Calculations on Ga₂CaP₂ [No. 194] with DFT-r2SCAN yield a computed V(∂E_g^dir/∂V) of -6.18 eV and a bulk modulus of elasticity of 71.4 GPa.
With r2SCAN+rVV10, we obtain for La6Sn2BiTe3 [C2/m] an EFG V_zz (Sn) of 1.70 ×10²¹ V/m², a η of the EFG at Sn of 0.12, an EFG V_zz (Bi) of 5.34 ×10²¹ V/m², a η of the EFG at Bi of 0.52, a Bi quadrupolar coupling constant C_Q (absolute value) of 54.5 MHz and a Bi NQR frequency ν_NQR (highest line) of 8.88 MHz.
With DFT-HSE06, we obtain for Sr2CaSbO6 [P21/c] a computed band gap E_g of 0.4 eV.
Calculations on CuRhLa₂ [No. 38] with DFT-r2SCAN yield an average Bader volume per La atom of 23.8 Å3, an average Bader volume per Rh atom of 26.8 Å3 and an average Bader volume per Cu atom of 22.4 Å3.